TbGa6 (P4/nbm): theory against experiment

### Lattice constant a
| source | value | notes |
|---|---|---|
| PBEsol | 5.847 Å | calculated |
| experiment | 5.924 Å | Ga6Pu type |

### Lattice constant c
| source | value | notes |
|---|---|---|
| PBEsol | 7.549 Å | calculated |
| experiment | 7.546 Å | Ga6Pu type |